Computed values

When TiSiGe$_2$ [P$\bar{4}$m2] is calculated with r²SCAN, the density of states within about 0.4 eV of the Fermi level is 0.390 states/eV per atom.

We ran PBEsol on SnGeSi$_4$ [I$\bar{4}$m2] (m/n superlattice, m = 1, n = 1) and found that its density is 3.725 g/cm³, its mean distance to the nearest neighbour is 2.414 Å, its lattice constant a is 3.992 Å, its lattice constant c is 16.99 Å, its mean distance from Ge to its 4 nearest neighbours is 2.420 Å and its mean distance from Sn to its 4 nearest neighbours is 2.550 Å.

We ran PBE0@PBE on Cd2SeSO8 [Amm2, No. 38] (superlattice with 1/1 periodicity) and found that its calculated band gap is 4.66 eV.

When CoNiAgCuSn$_4$ [Pm] (m/n superlattice, m = 2, n = 2) is calculated with PET-OMat-S (machine-learned potential), the shear modulus (Hill average) is 28.71 GPa and the Young's modulus (Hill average) is 77.43 GPa.

When BaPbHfSnO$_6$ [P4/mmm] (m/n superlattice, m = 2, n = 2) is calculated with r²SCAN, the energy of formation is -2.67 eV/atom.

When ordered ZnSe$_{0.5}$Te$_{0.5}$ [Pmn2$_1$] is calculated with optB88-vdW, the mean electron mass is 0.07 m_e.

When a two-dimensional (2D) nanosheet of Cd$_2$PCl is calculated with PBE+D3(BJ), the lattice constant a is 4.304 Å, the mean distance to the nearest neighbour is 2.548 Å and the height between the outermost atoms is 3.797 Å.

When MoWN2 [P3m1] (2 + 2 superlattice) is calculated with PET-OMat-S (machine-learned potential), the bulk modulus is 368 GPa.

We ran PBEsol on LuScPBi [P2/m] (m/n superlattice, m = 1, n = 1) and found that its volume is 23.0 Å³/atom.

We ran WC on ordered GaAl$_{0.5}$In$_{0.5}$NAs [P3m1] (m/n superlattice, m = 1, n = 1) and found that its volume is 17.7 Å³/atom.

When HfGeZr2O8 [P1] (1 + 1 superlattice) is calculated with r²SCAN (remark: doubtful), the hole mass (harmonic mean over directions) is 1.832 m_e.

When a two-dimensional (2D) nanosheet of boron phosphide (BP) (2L, θ = 180°, B atop B) is calculated with rev-vdW-DF2, the electron affinity is 4.91 eV.